Pb3Zn2Se5 (R3m) was studied in optB88-vdW, where its volume per atom equals 29 Å3/atom.
cadmium(II) sulfide (CdS) (P3$_1$21, trigonal) was studied in DFT-PBEsol, where its lattice constant c equals 9.432 Å.
Y$_5$InN$_6$ (P2/m, monoclinic) (+2.4% biaxial strain in the (010) plane) was studied in DFT-HSE06, where its lowest zone-centre optic mode frequency (negative when imaginary) equals 57.60 cm^-1.
Within PBEsol+DMFT, CrAu4 (C2/m) (+3% biaxial strain in the (001) plane) is found to have a largest screened d-shell local moment in the paramagnetic phase of 4.381 μB and a largest instantaneous d-electron local moment of 4.459 μB.
Within PET-OMat-S (machine-learned potential), In7Zn2 (P-31m) (on the lattice of In7Pb2) is found to have a lowest zone-centre optic mode frequency (negative when imaginary) of -31.93 cm^-1.
SrLaAsS (R3m) (+3.6% shear strain between [11-20] and [0001]) was studied in vdW-DF-cx, where its theoretical direct band gap equals 0.868 eV.
TiMoCAs (P-6m2) was studied in DFT-PBEsol, where its K$_0$ equals 217 GPa.
Within DFT-PBEsol, CaLuRh$_2$ (P4/mmm, tetragonal) is found to have an elastic stiffness c44 of 42.93 GPa, an unscreened plasma energy averaged over polarisation directions of 5.655 eV, an in-plane Drude plasma frequency of 5.767 eV, an intraband plasma frequency ω$_p$ (E ∥ c) of 5.422 eV, a bulk resistivity × MFP, directional mean of 13.14 10⁻¹⁶ Ω m² and a product of resistivity and electron mean free path in the ab plane of 12.67 10⁻¹⁶ Ω m².